DFT-r2SCAN predicts that RbTcF5 (space group C2/c) has a CBM effective mass of 1.70 m0.